{"compound": "BaMgH₂F₂", "space_group": "Cmc2₁, no. 36", "method": "r²SCAN", "optical permittivity ε_opt": 3.03}
{"compound": "Ca₃Sc₂Ge₃O₁₂", "space_group": "Ia-3d, no. 230", "method": "r²SCAN", "optical permittivity ε_opt": 3.54, "lowest Γ-point optical vibrational wavenumber [cm^-1]": 105, "highest optical phonon frequency for q → 0 including the nonanalytic term [cm^-1]": 826}
{"compound": "CsLuS₂", "space_group": "R-3m, no. 166", "method": "r²SCAN", "optical permittivity ε_opt": 4.76}
{"compound": "BaLa₂BeO₅", "space_group": "I4/mcm, no. 140", "method": "r²SCAN", "optical permittivity ε_opt": 4.41, "lowest Γ-point optical vibrational wavenumber [cm^-1]": 50, "highest optical phonon frequency for q → 0 including the nonanalytic term [cm^-1]": 744, "mean polar phonon frequency [cm^-1]": 190}
{"compound": "YZnAsO", "space_group": "P4/nmm, no. 129", "method": "r²SCAN", "optical permittivity ε_opt": 8.83}
{"compound": "Li3BiSe2Br2", "space_group": "R-3m", "method": "r²SCAN", "optical permittivity ε_opt": 6.51}
{"compound": "TlSrPS4", "space_group": "P21/m", "method": "r²SCAN", "optical permittivity ε_opt": 4.70}
{"compound": "Ba₂TiS₄", "space_group": "Pnma, no. 62", "method": "r²SCAN", "optical permittivity ε_opt": 5.28}
{"compound": "Zn2PI", "space_group": "I-42d", "method": "r²SCAN", "optical permittivity ε_opt": 6.54}
{"compound": "Be₂VO₃F₃", "space_group": "I2₁2₁2₁, no. 24", "method": "r²SCAN", "optical permittivity ε_opt": 2.37, "lowest Γ-point optical vibrational wavenumber [cm^-1]": 9, "highest optical phonon frequency for q → 0 including the nonanalytic term [cm^-1]": 1064}
{"compound": "α-Bi2O3", "space_group": "P21/c", "method": "r²SCAN", "optical permittivity ε_opt": 5.92, "lowest Γ-point optical vibrational wavenumber [cm^-1]": 38, "highest optical phonon frequency for q → 0 including the nonanalytic term [cm^-1]": 568}
{"compound": "ordered LiSn₀.₅Ge₀.₅O₂", "space_group": "C2, no. 5", "method": "r²SCAN", "optical permittivity ε_opt": 4.18, "lowest Γ-point optical vibrational wavenumber [cm^-1]": -58, "highest optical phonon frequency for q → 0 including the nonanalytic term [cm^-1]": 798}
{"compound": "YTiNbO6", "space_group": "P21/m", "method": "r²SCAN", "optical permittivity ε_opt": 5.34, "frequency of the lowest-lying optical mode [cm^-1]": -124, "highest optical phonon frequency for q → 0 including the nonanalytic term [cm^-1]": 874}
{"compound": "ZnCN₂", "space_group": "I-4m2, no. 119", "method": "r²SCAN", "optical permittivity ε_opt": 3.48, "lowest Γ-point optical vibrational wavenumber [cm^-1]": 178, "highest optical phonon frequency for q → 0 including the nonanalytic term [cm^-1]": 2263}
{"compound": "TlPO₃", "space_group": "P-42₁c, no. 114", "method": "r²SCAN", "optical permittivity ε_opt": 3.41}
{"compound": "α-LaB₃O₆", "method": "r²SCAN", "optical permittivity ε_opt": 3.17}